Calculated properties

## diamond (carbon), beryllium-oxygen pair (BeC–OC), charge -1, Cs symmetry, atom: the defect's Be, with 1 O and 3 C as neighbours
HSE06 at r2SCAN's lattice results
highest single-atom vibrational wavenumber with all other atoms frozen: 1009 cm⁻¹

## GaN (gallium nitride), phosphorus-vacancy pair (PN–VN), charge 0, Cs symmetry, atom: the defect's P, with 4 Ga as neighbours
r2SCAN results
highest single-atom vibrational wavenumber with all other atoms frozen: 431 cm⁻¹
Einstein-oscillator wavenumber ν̃_E for one atom vibrating along its second-stiffest axis in an otherwise rigid lattice: 413 cm⁻¹
Einstein wavenumber along the softest principal axis (all other atoms fixed): 411 cm⁻¹